r²SCAN predicts that ScMnC2 (Amm2) has a formation energy from the elements of -0.3 eV per atom.
vdW-DF-cx predicts that ordered TlSbTe0.5Se0.5S (P-1) has a magnetization M of 0.0 μB per atom.
r²SCAN+rVV10 gives Cr2Mo2Te5 (P-1) (remark: the magnetic order is undecided) a magnetization M of 0.8 μB per atom.
PBEsol gives Sc2V5Fe4Ni2Sb7 (I-4m2) (remark: the magnetic order is undecided) a magnetization M of 0.1 μB per atom.